DFT results

1. cubic Ti₂TaAl intermetallic (Fm-3m): PBE theoretical bandgap 0.00 eV
2. O4-LiCoO₂: r2SCAN theoretical bandgap 0.95 eV
3. tetragonal SrPrTeBr₃ (P4mm): r2SCAN+rVV10 (remark: 4f levels left out) theoretical bandgap 1.95 eV
4. Cd3(BO3)As (P63/mmc): HSE06 theoretical bandgap 0.00 eV
5. tetragonal ScHfNiRh₅ intermetallic (P4/mmm): r2SCAN theoretical bandgap 0.00 eV
6. Mg2GeO4 (Fd-3m): DD-r2SCANH with spin-orbit coupling theoretical bandgap 7.05 eV; vs experimental value: Mg2GeO4 (spinel, Fd-3m): optical gap 5.1 eV (film, spectroscopic ellipsometry)
7. Hg4[B3O5(OH)]2·H2O (P1): HSE06 theoretical bandgap 4.70 eV
8. BaYCuSe3 (Cmcm): HSE06 theoretical bandgap 1.77 eV
9. rhombohedral Hg₆(PF₆)Te₄F₃ (R3): DD-r2SCANH with spin-orbit coupling theoretical bandgap 4.73 eV
10. rhombohedral cesium lead fluoride (CsPbF₃) (R3m): r2SCAN+rVV10 theoretical bandgap 3.68 eV
11. rhombohedral ScTi₂B₂O₂ (R-3m): r2SCAN+rVV10 theoretical bandgap 0.00 eV
12. RbKTe2 (Pmc21): HSE06 theoretical bandgap 1.57 eV
13. tetragonal Sr₂H₂IBr (P4mm): r2SCAN theoretical bandgap 4.02 eV
14. LiBiSe2 (Fdd2): HSE06 theoretical bandgap 0.91 eV
15. rhombohedral Mg₄P₂Te (R-3m): HSE06 theoretical bandgap 1.71 eV
16. tetragonal Cs₃Pb₂Br₂Cl₅ (I4/mmm): r2SCAN+rVV10 theoretical bandgap 2.69 eV
17. orthorhombic lead iodide (PbI₂) (Pnma): r2SCAN+rVV10 theoretical bandgap 2.71 eV; vs experimental value: PbI2 (P-3m1): band gap 2.32 eV (298 K, direct)
18. tetragonal BaPdBi₂ intermetallic (P4/nmm): r2SCAN+rVV10 theoretical bandgap 0.00 eV
19. monoclinic ScTaO₃F₂ (C2/c): r2SCAN theoretical bandgap 3.30 eV
20. rhombohedral BaGeF₆ (R-3m): HSE06 theoretical bandgap 8.56 eV
21. Hg2PCl2 (C2/m): HSE06 theoretical bandgap 2.56 eV
22. orthorhombic YPdIn₂ intermetallic (Cmcm): r2SCAN theoretical bandgap 0.00 eV
23. monoclinic Rb₂MgSiS₄ (C2): r2SCAN+rVV10 theoretical bandgap 3.75 eV
24. Al2S3 (R-3c): r2SCAN theoretical bandgap 2.88 eV; vs experimental value: Al2S3 (P61): band gap 4.1 eV
25. monoclinic PdPtSeBr₂ (Cm), start: r²SCAN: GW (G0W0 from r2SCAN) theoretical bandgap 1.40 eV
26. rhombohedral calcium rhodium silicide (Ca₂Rh₃Si) (R-3m): r2SCAN theoretical bandgap 0.00 eV
27. rhombohedral MgGa₂Se₂S₂ (R-3m): HSE06 theoretical bandgap 1.03 eV
28. monoclinic Hg(SCN)₂ (C2/m): DD-r2SCANH with spin-orbit coupling theoretical bandgap 4.59 eV
29. tetragonal radium lead bromide (RaPbBr₄) (P4/mmm): HSE06 theoretical bandgap 3.50 eV
30. rhombohedral uranium hafnium zirconium nitride (UHfZr₂N₄) (R3m): r2SCAN theoretical bandgap 0.00 eV
31. tetragonal potassium thallium chloride (KTlCl₂) (P4/nmm): HSE06 theoretical bandgap 3.79 eV
32. rhombohedral LiSn₂Sb₂Te (R-3m): r2SCAN theoretical bandgap 0.00 eV